Simulation summary

rev-vdW-DF2 run on AsBGaN (P-6m2, #187), at a pressure of 1.5 GPa (remark: without LO-TO splitting) finished: maximum zone-center phonon frequency (no LO-TO splitting) = 916 1/cm
MACE-MPA-0+D3(BJ) (machine-learned potential) run on 1T-HfSe2 (P-3m1), +1.5% shear strain between [1-100] and [0001] (remark: without LO-TO splitting) finished: maximum zone-center phonon frequency (no LO-TO splitting) = 212 1/cm
AK13 run on AlAs2B2P (Imm2, #44), under uniaxial strain of +2% in the [010] direction finished: theoretical lowest direct band-gap energy E_dir = 2.252 eV
PBEsol+DMFT run on BaCrO6SrTa (F-43m, #216), at a pressure of 4 GPa (remark: not the ground state) finished: largest long-lived d-shell local moment in the paramagnetic state = 2.888 μ_B, largest instantaneous d-shell moment m_inst = 3.039 μ_B
HSE12s run on Al4As2NP (P-42m, #111) finished: elastic Debye temperature θD = 520.4 K
BEEF-vdW run on CuAl2-type FeSn2 (remark: not the ground state) finished: density of states N(E) averaged over approximately EF ± 0.4 eV = 0.639 states/eV per atom, degree of spin polarisation around EF = -27.10 %, highest spin moment of any atom = 1.935 μ_B [experimental value: ordered moment 1.6 μB (tetragonal, for Fe, neutron diffraction)]
vdW-DF-cx run on Ge3SSe2Y6 (C2/m, #12) finished: density of states N(E) averaged over approximately EF ± 0.4 eV = 0.273 states/eV per atom
r²SCAN run on ordered In0.5Ga0.5Te (P4/mmm, #123), at a pressure of 3 GPa finished: V/N = 26 Å³ per atom
HSE run on GeO4Zr (I41/amd, #141), +1% (001) biaxial strain, out-of-plane dimension fixed finished: theoretical bandgap energy = 6.2 eV
HSE run on AlNaO2 (I-42d, #122) finished: V/N = 12 Å³ per atom
HSE run on AgHfPt2 (I4/mmm, #139) finished: V/N = 17 Å³ per atom
r²SCAN run on CuGePS (R3m, #160), shear strain of +2.25% between the [1-100] and [11-20] directions finished: minimum optical phonon frequency ω_min at the Γ point (imaginary modes negative) = 76.37 1/cm